| formula | case | functional | remark | result |
|---|---|---|---|---|
| Si-Br hydrolysis of Si(SiH3)3-Br by H2O (halogen-etched Si cluster model, aqueous) | 1 extra explicit H2O, pure water with no added etchant, stepwise via adduct | PBE0-D3(BJ)/SMD//B3LYP-D4 | this method missed its lab check; no saddle was found, so a constrained structure stands in for it | Gibbs energy of the second transition state relative to the separated reactants (Si-Br breaks and H transfer, 25 °C) 70.7 kJ/mol |
| Si-O bond breaking by the HF/H3O⁺ pair in the water-solvated Si(OSiH3)2(CH3)-OSiH3 cluster model of a low-dielectric-constant organosilicate | 3 additional explicit water molecules, 1 M preassociated etchant, associative pathway | ωB97M-V/SMD//B3LYP-D4 | this method missed its lab check; in ωB97M-V/SMD it lies below a neighboring minimum, so is no barrier from that side | Gibbs energy of the second transition state relative to the separated reactants (H transfer, 25 °C) 77.1 kJ/mol; Gibbs energy of the third transition state relative to the separated reactants (Si-O breaks, 25 °C) 56.2 kJ/mol |
| Si(OH)3-Si(SiH3)(GeH3)2 SiGe cluster model with its Si-Si bond oxidized by peroxyacetic acid in aqueous solution | multistep oxidation in 1 M etchant with 3 extra explicit solvent waters | PBE0-D3(BJ)/SMD//B3LYP-D4 | this method missed its lab check; in ωB97M-V/SMD it lies below a neighboring minimum, so is no barrier from that side | Gibbs energy of the second transition state relative to the separated reactants (H transfer, 25 °C) 50.5 kJ/mol |
| the aqueous cleavage of the Sn-O bond of Sn(CH3)2(OH)-OSn(OH)2CH3 (a cluster model of a tin-oxo resist) by HCl | 3 further explicit waters, etchant at 1 mol/L, its parts already together, a path on which the metal first binds the new group | PBE0-D3(BJ)/SMD//B3LYP-D4 | this method missed its lab check; no saddle was found, so a constrained structure stands in for it; includes the metal's uptake of water; the metal may hold too few waters; forms with a further bridge, which can be much lower, were left out | Gibbs energy of the second transition state relative to the separated reactants (Sn-O breaks, 25 °C) -29.4 kJ/mol |
| the aqueous oxidation of the Si-Si bond of SiF3-SiH3 (a cluster model of silicon) by H2O2 with NH3 | 3 further explicit waters, etchant at 1 mol/L, its parts already together, multistep oxidation | LC-ωPBE-D3(BJ)/SMD//B3LYP-D4 | this method missed its lab check; in ωB97M-V/SMD it lies below a neighboring minimum, so is no barrier from that side | Gibbs energy of the second transition state relative to the separated reactants (H transfer, 25 °C) 28.1 kJ/mol |
| breaking of the In-P bond in a cluster model of InP, InCl2(H2O)-PH2, on reaction with OH⁻ in the aqueous phase | 3 extra explicit H2O, [etchant] = 1 M, hydrolysis pathway | ωB97M-V/SMD//B3LYP-D4 | this method missed its lab check; in ωB97M-V/SMD it lies below a neighboring minimum, so is no barrier from that side; includes the metal's uptake of water; the metal may hold too few waters | Gibbs energy of the second transition state relative to the separated reactants (In-P breaks, 25 °C) -13.0 kJ/mol |
| the aqueous cleavage of the Si-O bond of Si(OH)3-OC(O)CH3 (a cluster model of deposited SiO2) by water | 3 further explicit waters, in pure water, associative path | ωB97M-V/C-PCM//B3LYP-D4 | this method missed its lab check; no saddle was found, so a constrained structure stands in for it | Gibbs energy of the second transition state relative to the separated reactants (Si-O breaks and H transfer, 25 °C) 53.6 kJ/mol |
| the aqueous cleavage of the Si-O bond of Si(OH)3-OSiH3 (a cluster model of SiO2) by H3PO4 | no further explicit waters, etchant at 1 mol/L, associative path | LC-ωPBE-D3(BJ)/SMD//B3LYP-D4 | this method missed its lab check; in ωB97M-V/SMD it lies below a neighboring minimum, so is no barrier from that side | Gibbs energy of the second transition state relative to the separated reactants (Si-O breaks, 25 °C) 58.8 kJ/mol |
| Si-N bond breaking in silicon oxynitride (modeled by the cluster Si(OSiH3)3-NHSiH3) by H2O with assistance from NH3 in aqueous solution | associative attack at 1 molar etchant, with 3 more water molecules included explicitly | ωB97M-V/SMD//B3LYP-D4 | this method missed its lab check; in ωB97M-V/SMD it lies below a neighboring minimum, so is no barrier from that side | Gibbs energy of the second transition state relative to the separated reactants (H transfer, 25 °C) 48.9 kJ/mol |
| aqueous oxidation of the Ge-Si bond of Ge(OH)2-Si on an edge of a ten-atom cage cut from silicon and capped with H, as on a (100) face, with Si elsewhere (a cluster model of SiGe) by H2O2 | multistep oxidation in 1 M etchant with 3 extra explicit solvent waters | ωB97M-V/SMD//B3LYP-D4 | this method missed its lab check; in ωB97M-V/SMD it lies below a neighboring minimum, so is no barrier from that side | Gibbs energy of the second transition state relative to the separated reactants (Ge-Si breaks and H transfer, 25 °C) 50.4 kJ/mol |
| aqueous cleavage of the Si-Ge bond of SiH-Ge at a corner of a ten-atom cage cut from silicon and capped with H, as on a (111) face, with Si elsewhere (a cluster model of SiGe) by water | associative mechanism, in pure water, 3 extra water molecules treated explicitly | PBE0-D3(BJ)/SMD//B3LYP-D4 | this method missed its lab check; no saddle was found, so a constrained structure stands in for it | Gibbs energy of the second transition state relative to the separated reactants (Si-Ge breaks, 25 °C) 124.9 kJ/mol |
| water-induced splitting of the Si–N linkage of SiF3-NHSi(OH)3 (a molecular model of silicon nitride) in aqueous media | associative mechanism, in pure water, 3 extra water molecules treated explicitly | LC-ωPBE-D3(BJ)/SMD//B3LYP-D4 | this method missed its lab check; in ωB97M-V/SMD it lies below a neighboring minimum, so is no barrier from that side | Gibbs energy of the second transition state relative to the separated reactants (H transfer, 25 °C) -0.5 kJ/mol |
| oxidation of Si(OH)2F-CH2SiH3 at its Si-C bond by HO2⁻ ion in water (cluster model of SiC or SiCO) | multistep oxidation in 1 M etchant with 3 extra explicit solvent waters | ωB97M-V/C-PCM//B3LYP-D4 | this method missed its lab check; probably too high, as this functional overestimates saddles with a long O-O bond | Gibbs energy of the second transition state relative to the separated reactants (C-O forms, Si-C breaks, O-O breaks and H transfer, 25 °C) 107.4 kJ/mol |
| reaction of the F⁻ anion with Si(OSiH3)2F–OSiH3 (model compound for SiO2) that cleaves the Si–O linkage in water | associative attack at 1 molar etchant, with 3 more water molecules included explicitly | r²SCAN-D4/SMD//B3LYP-D4 | this method missed its lab check; no saddle was found, so a constrained structure stands in for it | Gibbs energy of the second transition state relative to the separated reactants (Si-O breaks, 25 °C) 64.2 kJ/mol |
| the aqueous cleavage of the Sn-O bond of Sn(OH)3-OSn(OH)3 (a cluster model of SnO2) by H3PO4 | 4 further explicit waters, etchant at 1 mol/L, a path on which the metal first binds the new group | LC-ωPBE-D3(BJ)/SMD//B3LYP-D4 | this method missed its lab check; no saddle was found, so a constrained structure stands in for it; includes the metal's uptake of water; the metal may hold too few waters; forms with a further bridge, which can be much lower, were left out | Gibbs energy of the second transition state relative to the separated reactants (Sn-O breaks, 25 °C) -82.4 kJ/mol |